DFT results

Compound  Symmetry  Theory  Result
In2RhMg2  I41/amd, tetragonal  r²SCAN  lightness (L*) 81; CIELAB a* (+ red, − green) 3; b* coordinate in CIELAB colour space 2; chroma C* 4
CaAuInGa  C2/m  r²SCAN  minimum gold–gallium bond distance d_min 2.68 angstrom; minimum indium–gallium bond distance d_min 2.85 angstrom; minimum calcium–gold bond distance d_min 3.05 angstrom
Cu2Ni3Se8  C2/m  r²SCAN  Cu-site V_zz -3.54 ×10²¹ V/m²; Cu-site field-gradient asymmetry parameter 0.11; magnitude of C_Q(Cu) 18.8 MHz; highest nuclear quadrupole resonance frequency of copper 9.43 MHz
Ag2SbAsTe4  P2/m, monoclinic  r²SCAN+rVV10  N(E_F) with SOC 0.27 per eV per atom